Relaxed structures from a DFT study of Cu substituting for Mo at the (114)[1-10] symmetric tilt grain boundary in C11b MoSi2

They can include metastable forms and reference structures, such as a clean host or a free molecule. Learned potentials proposed many of the starting structures, and made any amorphous part.

A periodic cell (CuMo47Si96), relaxed in r2SCAN with the first 24 atoms held:
144
Lattice="6.792 -5.9819 0 6.792 5.9819 0 0 0 24.0344" pbc="T T T"
Si 7.597 -3.349 0.242
Si 5.333 2.633 0.242
Si 9.861 2.633 0.242
Mo 2.32 -0.952 0.492
Mo 6.848 -0.952 0.492
Mo 11.376 -0.952 0.492
Si 2.655 1.518 0.981
Si 7.183 1.518 0.981
Si 11.711 1.518 0.981
Si 4.716 -1.73 1.651
Si 9.244 -1.73 1.651
Si 6.98 4.252 1.651
Si 2.054 0.121 22.04
Si 6.582 0.121 22.04
Si 11.11 0.121 22.04
Si 6.552 -2.538 22.349
Si 4.288 3.444 22.349
Si 8.816 3.444 22.349
Mo 6.556 -5.119 22.925
Mo 4.292 0.863 22.925
Mo 8.82 0.863 22.925
Si 4.53 -1.563 23.307
Si 9.058 -1.563 23.307
Si 6.794 4.419 23.307
Mo 7.065 -5.201 2.064
Mo 4.802 0.78 2.062
Mo 9.33 0.78 2.065
Si 6.987 -2.637 2.557
Si 4.723 3.346 2.556
Si 9.251 3.345 2.557
Si 2.512 -0.054 3.005
Si 7.041 -0.054 3.006
Si 11.569 -0.053 3.007
Mo 4.767 -3.48 3.512
Mo 9.295 -3.48 3.51
Mo 7.032 2.502 3.511
Si 4.781 -0.907 4.047
Si 9.308 -0.906 4.05
Si 7.044 5.077 4.051
Si 7.039 -4.337 4.49
Si 4.776 1.645 4.486
Si 9.303 1.645 4.49
Mo 2.526 -1.777 4.993
Mo 7.053 -1.778 4.994
Mo 4.791 4.205 4.993
Si 2.529 0.78 5.5
Si 7.057 0.779 5.504
Si 11.582 0.78 5.508
Si 4.795 -2.634 5.974
Si 9.322 -2.631 5.971
Si 7.059 3.354 5.974
Mo 0.277 -0.061 6.473
Mo 4.802 -0.067 6.463
Mo 9.329 -0.067 6.473
Si 7.068 -3.479 7.006
Si 4.812 2.506 6.993
Si 9.334 2.503 7.006
Si 2.545 -0.915 7.457
Si 7.069 -0.911 7.468
Si 11.603 -0.9 7.468
Mo 2.554 1.628 7.967
Mo 7.077 1.635 7.963
Mo 11.594 1.631 7.97
Si 4.823 -1.773 8.465
Si 9.33 -1.755 8.461
Si 7.083 4.236 8.475
Si 7.086 -5.191 8.925
Si 4.835 0.758 8.882
Si 9.345 0.766 8.917
Mo 7.079 -2.651 9.415
Mo 9.329 3.344 9.424
Mo 4.822 3.355 9.402
Si 2.583 -0.162 9.947
Si 7.108 -0.125 10.021
Si 11.595 -0.116 10.042
Si 9.417 -3.416 10.312
Si 7.11 2.542 10.347
Si 4.841 -3.465 10.363
Mo 4.911 -0.907 10.886
Mo 9.366 -0.922 10.906
Mo 7.134 5.147 10.922
Si 4.706 1.553 11.203
Si 9.11 1.526 11.305
Si 6.853 -4.411 11.352
Si 3.707 -2.591 12.247
Cu 2.61 0.817 12.156
Si 8.271 -2.733 12.273
Si 6.042 3.401 12.253
Mo 6.743 0.976 12.524
Mo 11.295 0.955 12.51
Si 6.377 -1.472 12.993
Si 10.903 -1.543 13.017
Si 1.846 -1.395 13.004
Si 4.343 1.768 13.624
Si 6.547 -4.272 13.727
Si 8.845 1.741 13.67
Mo 4.206 -0.729 14.047
Mo 8.743 -0.8 14.071
Mo 6.425 5.17 14.12
Si 4.312 -3.326 14.552
Si 8.788 -3.317 14.618
Si 6.584 2.635 14.567
Si 1.947 0.053 15.034
Si 6.53 0.074 15.023
Si 11.027 0.071 15.033
Mo 6.518 -2.478 15.522
Mo 4.26 3.477 15.523
Mo 8.808 3.49 15.53
Si 6.507 -5.086 16.097
Si 4.263 0.923 16.052
Si 8.798 0.912 16.064
Si 4.262 -1.631 16.498
Si 8.803 -1.638 16.506
Si 6.535 4.331 16.522
Mo 8.787 -4.208 17.01
Mo 6.535 1.776 17.011
Mo 11.059 1.782 17.012
Si 2.01 -0.777 17.522
Si 6.536 -0.775 17.526
Si 11.068 -0.78 17.529
Si 6.534 -3.352 18
Si 4.28 2.627 17.995
Si 8.808 2.632 17.988
Mo 4.277 0.067 18.483
Mo 8.807 0.059 18.484
Mo 13.336 0.061 18.5
Si 4.286 -2.506 19.021
Si 8.814 -2.511 19.024
Si 6.551 3.471 19.025
Si 2.024 0.903 19.495
Si 6.553 0.904 19.489
Si 11.079 0.904 19.49
Mo 2.034 -1.639 19.98
Mo 6.561 -1.638 19.979
Mo 11.089 -1.639 19.981
Si 6.565 -4.233 20.494
Si 4.301 1.749 20.491
Si 8.829 1.749 20.49
Si 4.298 -0.78 20.928
Si 8.827 -0.782 20.93
Si 6.563 5.199 20.933
Mo 4.316 -3.348 21.429
Mo 8.844 -3.348 21.432
Mo 6.58 2.632 21.429

A periodic cell (CuMo47Si96), relaxed in r2SCAN with the first 24 atoms held:
144
Lattice="6.792 -5.9819 0 6.792 5.9819 0 0 0 24.0344" pbc="T T T"
Si 7.597 -3.349 0.242
Si 5.333 2.633 0.242
Si 9.861 2.633 0.242
Mo 2.32 -0.952 0.492
Mo 6.848 -0.952 0.492
Mo 11.376 -0.952 0.492
Si 2.655 1.518 0.981
Si 7.183 1.518 0.981
Si 11.711 1.518 0.981
Si 4.716 -1.73 1.651
Si 9.244 -1.73 1.651
Si 6.98 4.252 1.651
Si 2.054 0.121 22.04
Si 6.582 0.121 22.04
Si 11.11 0.121 22.04
Si 6.552 -2.538 22.349
Si 4.288 3.444 22.349
Si 8.816 3.444 22.349
Mo 6.556 -5.119 22.925
Mo 4.292 0.863 22.925
Mo 8.82 0.863 22.925
Si 4.53 -1.563 23.307
Si 9.058 -1.563 23.307
Si 6.794 4.419 23.307
Mo 7.047 -5.202 2.063
Mo 4.783 0.78 2.063
Mo 9.311 0.78 2.064
Si 6.972 -2.636 2.557
Si 4.708 3.346 2.558
Si 9.236 3.346 2.557
Si 2.491 -0.05 3.007
Si 7.019 -0.05 3.008
Si 11.547 -0.051 3.008
Mo 4.742 -3.477 3.511
Mo 9.27 -3.477 3.512
Mo 7.007 2.505 3.512
Si 4.749 -0.902 4.05
Si 9.277 -0.902 4.052
Si 7.013 5.079 4.051
Si 7.008 -4.332 4.489
Si 4.744 1.65 4.489
Si 9.271 1.65 4.49
Mo 2.49 -1.772 4.992
Mo 7.019 -1.771 4.994
Mo 11.546 -1.771 4.995
Si 2.487 0.783 5.502
Si 7.016 0.787 5.508
Si 11.542 0.785 5.505
Si 4.752 -2.624 5.972
Si 9.28 -2.624 5.974
Si 7.017 3.358 5.975
Mo 0.227 -0.058 6.473
Mo 4.755 -0.056 6.468
Mo 9.282 -0.059 6.476
Si 7.019 -3.471 7.002
Si 4.758 2.512 7.003
Si 9.282 2.514 7.004
Si 2.492 -0.899 7.471
Si 7.018 -0.897 7.472
Si 11.549 -0.9 7.472
Mo 2.491 1.643 7.96
Mo 7.016 1.644 7.966
Mo 11.545 1.642 7.96
Si 4.755 -1.747 8.461
Si 9.285 -1.739 8.473
Si 7.019 4.229 8.473
Si 7.026 -5.198 8.906
Si 4.765 0.783 8.905
Si 9.285 0.79 8.914
Mo 7.011 -2.632 9.423
Mo 4.75 3.354 9.43
Mo 9.271 3.354 9.406
Si 2.488 -0.122 10.025
Si 7.025 -0.109 10.042
Si 11.542 -0.117 10.022
Si 9.335 -3.462 10.304
Si 4.778 -3.442 10.325
Si 7.061 2.534 10.351
Mo 4.784 -0.869 10.882
Mo 9.297 -0.881 10.906
Mo 7.054 5.109 10.915
Si 6.761 -4.453 11.273
Si 4.532 1.542 11.291
Si 9.082 1.556 11.306
Si 8.13 -2.643 12.11
Si 5.87 3.382 12.21
Si 3.757 -2.623 12.252
Mo 6.738 0.946 12.522
Mo 2.155 0.989 12.537
Mo 11.332 0.985 12.485
Si 6.319 -1.515 12.915
Si 1.875 -1.521 12.99
Si 10.772 -1.466 13.022
Si 6.615 -4.25 13.677
Si 8.889 1.646 13.683
Si 4.308 1.751 13.663
Mo 4.257 -0.773 14.08
Mo 6.542 5.203 14.067
Cu 8.693 -0.834 14.319
Si 4.351 -3.338 14.549
Si 6.609 2.639 14.534
Si 8.848 -3.375 14.6
Si 2.024 0.033 15.023
Si 6.514 0.054 14.998
Si 11.137 0.071 14.996
Mo 6.592 -2.49 15.54
Mo 4.289 3.506 15.513
Mo 8.841 3.461 15.523
Si 6.582 -5.081 16.067
Si 4.298 0.908 16.063
Si 8.843 0.946 16.109
Si 4.316 -1.639 16.497
Si 6.579 4.336 16.491
Si 8.835 -1.697 16.597
Mo 2.046 1.767 17.012
Mo 6.564 1.772 16.985
Mo 11.105 1.775 16.99
Si 2.047 -0.79 17.522
Si 6.567 -0.779 17.52
Si 11.108 -0.781 17.515
Si 6.573 -3.356 17.993
Si 4.313 2.624 17.996
Si 8.839 2.634 17.991
Mo 4.307 0.059 18.486
Mo 8.837 0.061 18.476
Mo 13.367 0.058 18.482
Si 4.314 -2.509 19.019
Si 8.839 -2.519 19.04
Si 6.574 3.472 19.017
Si 2.049 0.892 19.494
Si 6.571 0.9 19.489
Si 11.11 0.9 19.488
Mo 2.052 -1.646 19.973
Mo 6.582 -1.639 19.98
Mo 11.108 -1.639 19.978
Si 6.581 -4.235 20.491
Si 4.317 1.746 20.491
Si 8.845 1.748 20.491
Si 4.312 -0.784 20.929
Si 8.84 -0.782 20.932
Si 6.575 5.198 20.928
Mo 4.327 -3.35 21.421
Mo 8.855 -3.352 21.426
Mo 6.591 2.632 21.42

A periodic cell (CuMo47Si96), relaxed in r2SCAN with the first 24 atoms held:
144
Lattice="6.792 -5.9819 0 6.792 5.9819 0 0 0 24.0344" pbc="T T T"
Si 7.597 -3.349 0.242
Si 5.333 2.633 0.242
Si 9.861 2.633 0.242
Mo 2.32 -0.952 0.492
Mo 6.848 -0.952 0.492
Mo 11.376 -0.952 0.492
Si 2.655 1.518 0.981
Si 7.183 1.518 0.981
Si 11.711 1.518 0.981
Si 4.716 -1.73 1.651
Si 9.244 -1.73 1.651
Si 6.98 4.252 1.651
Si 2.054 0.121 22.04
Si 6.582 0.121 22.04
Si 11.11 0.121 22.04
Si 6.552 -2.538 22.349
Si 4.288 3.444 22.349
Si 8.816 3.444 22.349
Mo 6.556 -5.119 22.925
Mo 4.292 0.863 22.925
Mo 8.82 0.863 22.925
Si 4.53 -1.563 23.307
Si 9.058 -1.563 23.307
Si 6.794 4.419 23.307
Mo 7.041 -5.204 2.064
Mo 4.777 0.779 2.069
Mo 9.305 0.78 2.068
Si 6.967 -2.632 2.556
Si 4.703 3.346 2.556
Si 9.232 3.346 2.556
Si 2.485 -0.05 3.006
Si 7.013 -0.05 3.006
Si 11.54 -0.051 3.005
Mo 4.736 -3.475 3.512
Mo 9.262 -3.475 3.513
Mo 7 2.502 3.518
Si 7.005 5.075 4.049
Si 4.735 -0.902 4.051
Si 9.272 -0.902 4.05
Si 6.998 -4.335 4.475
Si 4.734 1.651 4.49
Si 9.265 1.653 4.49
Mo 2.482 -1.771 4.992
Mo 7.006 -1.768 5.005
Mo 11.535 -1.774 4.992
Si 2.478 0.786 5.501
Si 7.006 0.793 5.506
Si 11.529 0.784 5.497
Si 4.734 -2.627 5.978
Si 9.272 -2.624 5.978
Si 7.006 3.354 5.972
Mo 0.216 -0.058 6.464
Mo 4.74 -0.057 6.49
Mo 9.274 -0.056 6.481
Si 6.997 -3.512 6.94
Si 4.744 2.517 7.003
Si 9.268 2.518 7.008
Si 7.011 -0.87 7.436
Si 2.469 -0.902 7.468
Si 11.545 -0.899 7.466
Mo 7.005 1.629 7.971
Mo 11.537 1.648 7.959
Mo 2.452 1.657 7.97
Si 4.698 -1.743 8.486
Si 9.306 -1.737 8.473
Si 7.014 4.228 8.47
Si 6.996 -5.213 8.896
Si 4.753 0.796 8.929
Si 9.279 0.791 8.931
Cu 7.04 -2.632 9.242
Mo 4.739 3.358 9.393
Mo 9.254 3.353 9.412
Si 2.475 -0.109 9.998
Si 11.55 -0.101 10.018
Si 7.021 -0.135 10.053
Si 4.913 -3.396 10.326
Si 9.318 -3.409 10.344
Si 7.028 2.546 10.342
Mo 9.337 -0.863 10.904
Mo 4.73 -0.839 10.917
Mo 7.043 5.122 10.877
Si 4.556 1.607 11.291
Si 9.041 1.556 11.292
Si 6.801 -4.445 11.353
Si 3.695 -2.651 12.198
Si 8.326 -2.623 12.327
Si 6.053 3.373 12.296
Mo 2.249 0.953 12.478
Mo 6.714 0.962 12.525
Mo 11.258 0.951 12.516
Si 6.408 -1.529 12.941
Si 1.88 -1.516 13.011
Si 10.955 -1.526 13.02
Si 6.584 -4.276 13.721
Si 4.356 1.724 13.671
Si 8.865 1.723 13.676
Mo 4.293 -0.786 14.062
Mo 8.83 -0.778 14.094
Mo 6.544 5.195 14.099
Si 8.892 -3.357 14.585
Si 4.348 -3.339 14.559
Si 6.623 2.628 14.588
Si 2.06 0.047 15.023
Si 6.583 0.038 15.022
Si 11.103 0.053 15.033
Mo 6.592 -2.508 15.526
Mo 4.326 3.471 15.533
Mo 8.855 3.479 15.535
Si 6.586 -5.089 16.083
Si 4.329 0.899 16.068
Si 8.85 0.903 16.073
Si 4.33 -1.655 16.502
Si 8.856 -1.65 16.512
Si 6.592 4.328 16.517
Mo 2.057 1.769 17.009
Mo 6.582 1.769 17.015
Mo 11.11 1.77 17.013
Si 2.061 -0.788 17.525
Si 6.586 -0.787 17.523
Si 11.113 -0.788 17.529
Si 6.586 -3.358 17.992
Si 4.322 2.621 17.997
Si 8.85 2.623 17.994
Mo 4.319 0.056 18.487
Mo 8.847 0.055 18.491
Mo 13.375 0.055 18.493
Si 4.319 -2.515 19.021
Si 8.848 -2.515 19.023
Si 6.583 3.466 19.024
Si 2.056 0.898 19.491
Si 6.584 0.898 19.491
Si 11.111 0.9 19.49
Mo 2.058 -1.642 19.983
Mo 6.587 -1.643 19.98
Mo 11.114 -1.643 19.983
Si 6.585 -4.235 20.491
Si 4.321 1.746 20.491
Si 8.849 1.746 20.491
Si 4.316 -0.784 20.929
Si 8.844 -0.784 20.93
Si 6.58 5.197 20.931
Mo 4.33 -3.35 21.428
Mo 8.858 -3.35 21.429
Mo 6.594 2.631 21.43

A periodic cell (CuMo47Si96), relaxed in r2SCAN with the first 24 atoms held:
144
Lattice="6.792 -5.9819 0 6.792 5.9819 0 0 0 24.0344" pbc="T T T"
Si 7.597 -3.349 0.242
Si 5.333 2.633 0.242
Si 9.861 2.633 0.242
Mo 2.32 -0.952 0.492
Mo 6.848 -0.952 0.492
Mo 11.376 -0.952 0.492
Si 2.655 1.518 0.981
Si 7.183 1.518 0.981
Si 11.711 1.518 0.981
Si 4.716 -1.73 1.651
Si 9.244 -1.73 1.651
Si 6.98 4.252 1.651
Si 2.054 0.121 22.04
Si 6.582 0.121 22.04
Si 11.11 0.121 22.04
Si 6.552 -2.538 22.349
Si 4.288 3.444 22.349
Si 8.816 3.444 22.349
Mo 6.556 -5.119 22.925
Mo 4.292 0.863 22.925
Mo 8.82 0.863 22.925
Si 4.53 -1.563 23.307
Si 9.058 -1.563 23.307
Si 6.794 4.419 23.307
Mo 7.034 -5.202 2.061
Mo 4.769 0.78 2.061
Mo 9.298 0.781 2.062
Si 6.961 -2.635 2.555
Si 4.696 3.347 2.556
Si 9.225 3.347 2.555
Si 2.475 -0.047 3.008
Si 7.003 -0.049 3.006
Si 11.531 -0.049 3.007
Mo 4.724 -3.475 3.511
Mo 9.252 -3.474 3.512
Mo 6.989 2.507 3.51
Si 4.726 -0.9 4.048
Si 6.99 5.081 4.049
Si 9.255 -0.9 4.051
Si 6.985 -4.33 4.488
Si 4.72 1.652 4.487
Si 9.249 1.652 4.489
Mo 2.464 -1.769 4.99
Mo 6.992 -1.768 4.989
Mo 11.52 -1.768 4.991
Si 2.457 0.792 5.507
Si 6.986 0.789 5.502
Si 11.514 0.787 5.504
Si 4.721 -2.621 5.968
Si 9.249 -2.619 5.974
Si 6.986 3.362 5.971
Mo 0.193 -0.053 6.466
Mo 4.721 -0.052 6.463
Mo 9.249 -0.052 6.473
Si 6.981 -3.463 6.998
Si 4.717 2.523 7.003
Si 9.247 2.518 7
Si 2.453 -0.894 7.464
Si 6.982 -0.893 7.463
Si 11.507 -0.894 7.473
Mo 2.446 1.65 7.967
Mo 6.979 1.65 7.96
Mo 11.502 1.645 7.964
Si 4.706 -1.745 8.452
Si 9.238 -1.748 8.48
Si 6.974 4.237 8.467
Si 6.978 -5.2 8.899
Si 4.712 0.803 8.895
Si 9.246 0.792 8.912
Mo 6.962 -2.626 9.397
Mo 4.696 3.36 9.409
Mo 9.233 3.355 9.405
Si 2.428 -0.101 10.007
Si 6.973 -0.112 9.997
Si 11.497 -0.114 10.037
Si 4.752 -3.439 10.329
Si 7.006 2.548 10.33
Si 9.236 -3.413 10.377
Mo 9.24 -0.862 10.94
Mo 4.722 -0.841 10.862
Mo 7.007 5.115 10.899
Si 6.797 -4.422 11.255
Si 4.514 1.579 11.274
Si 9.04 1.576 11.288
Si 3.714 -2.614 12.242
Si 6.022 3.345 12.292
Si 8.25 -2.599 12.421
Mo 2.186 0.968 12.535
Mo 6.748 0.954 12.492
Mo 11.242 0.979 12.533
Si 6.278 -1.496 12.747
Si 1.869 -1.518 13.003
Si 10.961 -1.511 12.968
Si 6.607 -4.262 13.658
Si 8.886 1.746 13.668
Si 4.348 1.753 13.659
Mo 4.287 -0.762 14.041
Mo 8.913 -0.733 14.084
Mo 6.564 5.217 14.096
Si 4.402 -3.296 14.564
Si 8.918 -3.33 14.613
Si 6.636 2.627 14.581
Si 6.602 -0.015 14.983
Si 2.051 0.059 15.04
Si 11.128 0.062 15.041
Mo 4.354 3.475 15.541
Mo 8.864 3.495 15.528
Cu 6.632 -2.621 15.74
Si 4.351 0.906 16.047
Si 6.603 -5.109 16.092
Si 8.869 0.919 16.051
Si 4.324 -1.648 16.491
Si 8.892 -1.639 16.491
Si 6.609 4.321 16.508
Mo 2.069 1.774 17.019
Mo 6.601 1.752 17.001
Mo 11.137 1.782 17.009
Si 2.07 -0.788 17.525
Si 6.598 -0.764 17.548
Si 11.133 -0.787 17.527
Si 4.34 2.627 17.99
Si 8.861 2.628 17.986
Si 6.603 -3.405 18.056
Mo 13.387 0.05 18.496
Mo 4.33 0.057 18.471
Mo 8.862 0.056 18.474
Si 4.326 -2.517 19.018
Si 8.865 -2.517 19.021
Si 6.594 3.461 19.021
Si 2.07 0.894 19.5
Si 6.595 0.9 19.488
Si 11.119 0.898 19.494
Mo 2.068 -1.644 19.981
Mo 6.595 -1.642 19.971
Mo 11.122 -1.645 19.982
Si 6.592 -4.242 20.506
Si 4.327 1.748 20.491
Si 8.857 1.747 20.491
Si 4.318 -0.785 20.929
Si 8.854 -0.783 20.929
Si 6.586 5.191 20.932
Mo 4.335 -3.349 21.426
Mo 8.862 -3.35 21.427
Mo 6.599 2.627 21.42

A periodic cell (CuMo47Si96), relaxed in r2SCAN with the first 24 atoms held:
144
Lattice="6.792 -5.9819 0 6.792 5.9819 0 0 0 24.0344" pbc="T T T"
Si 7.597 -3.349 0.242
Si 5.333 2.633 0.242
Si 9.861 2.633 0.242
Mo 2.32 -0.952 0.492
Mo 6.848 -0.952 0.492
Mo 11.376 -0.952 0.492
Si 2.655 1.518 0.981
Si 7.183 1.518 0.981
Si 11.711 1.518 0.981
Si 4.716 -1.73 1.651
Si 9.244 -1.73 1.651
Si 6.98 4.252 1.651
Si 2.054 0.121 22.04
Si 6.582 0.121 22.04
Si 11.11 0.121 22.04
Si 6.552 -2.538 22.349
Si 4.288 3.444 22.349
Si 8.816 3.444 22.349
Mo 6.556 -5.119 22.925
Mo 4.292 0.863 22.925
Mo 8.82 0.863 22.925
Si 4.53 -1.563 23.307
Si 9.058 -1.563 23.307
Si 6.794 4.419 23.307
Mo 7.043 -5.204 2.067
Mo 4.78 0.777 2.068
Mo 9.308 0.779 2.068
Si 6.968 -2.638 2.555
Si 4.706 3.344 2.554
Si 9.233 3.343 2.555
Si 2.488 -0.056 3.002
Si 7.015 -0.054 3.005
Si 11.544 -0.053 3.004
Mo 4.739 -3.479 3.519
Mo 9.267 -3.483 3.512
Mo 7.003 2.501 3.518
Si 9.272 -0.906 4.044
Si 7.009 5.075 4.049
Si 4.744 -0.908 4.051
Si 7.002 -4.337 4.487
Si 4.74 1.643 4.486
Si 9.267 1.646 4.486
Mo 2.485 -1.781 5.002
Mo 7.014 -1.775 4.997
Mo 11.539 -1.776 4.99
Si 2.481 0.768 5.497
Si 7.004 0.78 5.506
Si 11.543 0.779 5.502
Si 9.275 -2.643 5.941
Si 4.748 -2.627 5.973
Si 7.007 3.357 5.973
Mo 0.223 -0.064 6.472
Mo 4.747 -0.066 6.478
Mo 9.277 -0.063 6.481
Si 7.014 -3.474 6.999
Si 4.749 2.504 6.993
Si 9.276 2.517 7.001
Si 2.482 -0.916 7.474
Si 7.004 -0.901 7.475
Si 11.548 -0.9 7.463
Mo 2.473 1.624 7.955
Mo 7.006 1.637 7.984
Mo 11.546 1.637 7.983
Si 9.279 -1.822 8.355
Si 4.743 -1.75 8.489
Si 7.007 4.228 8.476
Si 7.019 -5.204 8.913
Si 4.743 0.778 8.918
Si 9.275 0.815 8.857
Mo 7.024 -2.612 9.435
Mo 9.264 3.315 9.424
Mo 4.72 3.358 9.384
Si 2.489 -0.149 10.032
Si 6.982 -0.093 10.045
Si 11.58 -0.112 10.026
Si 9.307 -3.515 10.295
Si 4.798 -3.454 10.355
Si 7.045 2.551 10.37
Cu 9.381 -0.981 10.623
Mo 4.778 -0.867 10.917
Mo 7.031 5.115 10.903
Si 6.812 -4.411 11.313
Si 9.031 1.379 11.289
Si 4.539 1.589 11.286
Si 3.666 -2.662 12.234
Si 8.305 -2.533 12.181
Si 5.994 3.394 12.28
Mo 11.307 0.939 12.489
Mo 2.233 0.99 12.492
Mo 6.654 1.009 12.558
Si 1.87 -1.495 13.018
Si 6.424 -1.483 13.005
Si 10.987 -1.526 13.147
Si 6.611 -4.246 13.678
Si 4.337 1.749 13.679
Si 8.841 1.725 13.66
Mo 4.268 -0.779 14.065
Mo 8.824 -0.795 14.062
Mo 6.549 5.223 14.105
Si 4.344 -3.339 14.563
Si 8.881 -3.336 14.566
Si 6.612 2.647 14.59
Si 2.058 0.06 15.039
Si 6.567 0.063 15.026
Si 11.097 0.082 15.038
Mo 6.585 -2.49 15.502
Mo 8.849 3.489 15.534
Mo 4.322 3.486 15.558
Si 6.585 -5.067 16.077
Si 4.318 0.915 16.072
Si 8.845 0.916 16.067
Si 4.324 -1.645 16.503
Si 8.849 -1.635 16.501
Si 6.59 4.344 16.524
Mo 2.051 1.784 17.01
Mo 6.581 1.777 17.016
Mo 11.108 1.783 17.013
Si 2.055 -0.778 17.528
Si 6.582 -0.78 17.524
Si 11.11 -0.777 17.533
Si 6.582 -3.353 17.994
Si 4.32 2.627 18.008
Si 8.845 2.63 17.996
Mo 4.316 0.062 18.485
Mo 8.841 0.063 18.484
Mo 13.373 0.066 18.494
Si 4.316 -2.508 19.023
Si 8.845 -2.506 19.023
Si 6.581 3.474 19.027
Si 2.054 0.905 19.491
Si 6.581 0.903 19.492
Si 11.108 0.906 19.49
Mo 2.057 -1.637 19.982
Mo 6.584 -1.637 19.978
Mo 11.113 -1.637 19.985
Si 6.584 -4.231 20.492
Si 4.32 1.748 20.494
Si 8.848 1.75 20.492
Si 4.315 -0.782 20.93
Si 8.842 -0.78 20.929
Si 6.579 5.202 20.932
Mo 4.329 -3.348 21.429
Mo 8.857 -3.348 21.428
Mo 6.593 2.632 21.429

A slab (CuMo47Si96, net moment 1.9 μB), relaxed in r2SCAN with the first 24 atoms held:
144
Lattice="6.792 -5.9819 0 6.792 5.9819 0 0 0 35.92" pbc="T T F"
Si 2.052 0.13 16.226
Si 6.58 0.13 16.226
Si 11.108 0.13 16.226
Si 6.548 -2.53 16.537
Si 4.284 3.452 16.537
Si 8.812 3.452 16.537
Mo 6.553 -5.111 17.121
Mo 4.289 0.871 17.121
Mo 8.817 0.871 17.121
Si 4.532 -1.551 17.494
Si 9.06 -1.551 17.494
Si 6.796 4.431 17.494
Si 7.612 -3.339 18.455
Si 5.348 2.643 18.455
Si 9.876 2.643 18.455
Mo 2.321 -0.945 18.718
Mo 6.849 -0.945 18.718
Mo 11.377 -0.945 18.718
Si 2.659 1.523 19.21
Si 7.187 1.523 19.21
Si 11.715 1.523 19.21
Si 4.719 -1.729 19.872
Si 9.247 -1.729 19.872
Si 6.983 4.253 19.872
Si 4.021 -2.664 6.495
Si 8.549 -2.663 6.495
Si 6.285 3.318 6.495
Mo 2.046 0.942 6.883
Mo 6.574 0.942 6.883
Mo 11.102 0.942 6.883
Si 1.989 -1.564 7.262
Si 6.517 -1.564 7.262
Si 11.045 -1.564 7.262
Si 6.567 -4.23 7.659
Si 4.303 1.752 7.66
Si 8.831 1.752 7.66
Mo 4.311 -0.801 8.267
Mo 8.839 -0.801 8.267
Mo 6.575 5.181 8.267
Si 4.335 -3.384 8.799
Si 8.863 -3.384 8.798
Si 6.599 2.598 8.799
Si 2.05 0.057 9.236
Si 6.578 0.057 9.236
Si 11.106 0.057 9.236
Mo 6.578 -2.504 9.715
Mo 4.314 3.478 9.715
Mo 8.842 3.478 9.715
Si 6.58 -5.054 10.209
Si 4.316 0.928 10.21
Si 8.844 0.928 10.21
Si 4.318 -1.641 10.688
Si 8.846 -1.641 10.688
Si 6.582 4.341 10.688
Mo 2.05 1.774 11.225
Mo 6.578 1.774 11.225
Mo 11.106 1.774 11.225
Si 2.052 -0.785 11.707
Si 6.58 -0.785 11.707
Si 11.108 -0.785 11.707
Si 6.58 -3.359 12.182
Si 4.316 2.623 12.182
Si 8.844 2.623 12.182
Mo 4.315 0.063 12.679
Mo 8.843 0.063 12.679
Mo 13.371 0.063 12.679
Si 4.314 -2.508 13.211
Si 8.842 -2.508 13.211
Si 6.578 3.474 13.211
Si 2.051 0.905 13.679
Si 6.579 0.905 13.679
Si 11.107 0.905 13.679
Mo 2.054 -1.634 14.179
Mo 6.582 -1.634 14.179
Mo 11.11 -1.634 14.179
Si 6.581 -4.227 14.678
Si 4.317 1.755 14.678
Si 8.845 1.755 14.678
Si 4.311 -0.773 15.114
Si 8.839 -0.773 15.114
Si 6.575 5.209 15.113
Mo 4.326 -3.342 15.627
Mo 8.854 -3.342 15.627
Mo 6.59 2.64 15.627
Mo 7.044 -5.198 20.288
Mo 4.782 0.784 20.289
Mo 9.308 0.783 20.287
Si 6.97 -2.632 20.782
Si 4.708 3.35 20.783
Si 9.235 3.35 20.78
Si 2.488 -0.046 21.233
Si 7.016 -0.047 21.235
Si 11.543 -0.047 21.235
Mo 4.737 -3.474 21.739
Mo 9.266 -3.473 21.737
Mo 7.002 2.508 21.739
Si 4.744 -0.901 22.273
Si 9.272 -0.901 22.27
Si 7.008 5.081 22.274
Si 7.002 -4.331 22.714
Si 9.266 1.65 22.709
Si 4.738 1.651 22.714
Mo 2.484 -1.771 23.215
Mo 7.015 -1.767 23.218
Mo 11.537 -1.767 23.218
Si 2.479 0.784 23.737
Si 6.999 0.79 23.736
Si 11.543 0.79 23.736
Si 4.751 -2.621 24.197
Si 9.273 -2.635 24.176
Si 7.004 3.361 24.197
Mo 0.222 -0.057 24.693
Mo 4.741 -0.057 24.692
Mo 9.274 -0.058 24.711
Si 7.01 -3.466 25.238
Si 4.744 2.515 25.237
Si 9.273 2.532 25.207
Si 2.479 -0.898 25.713
Si 7.005 -0.892 25.722
Si 11.538 -0.891 25.723
Mo 2.48 1.653 26.198
Mo 6.995 1.652 26.187
Mo 11.55 1.652 26.186
Si 9.272 -1.839 26.58
Si 4.74 -1.771 26.682
Si 7.015 4.211 26.684
Si 7.005 -5.207 27.14
Si 4.744 0.773 27.138
Si 9.272 0.863 27.061
Mo 9.275 3.328 27.612
Mo 7.024 -2.623 27.668
Mo 4.729 3.356 27.668
Si 2.481 -0.104 28.259
Si 6.932 -0.053 28.269
Si 11.611 -0.053 28.273
Si 4.713 -3.451 28.66
Si 9.275 -3.371 28.669
Cu 9.272 -0.91 28.731
Si 7.044 2.529 28.661
Mo 4.728 -0.907 29.032
Mo 7.022 5.076 29.033
Si 7.257 -4.511 29.472
Si 9.295 1.362 29.46
Si 4.516 1.473 29.471
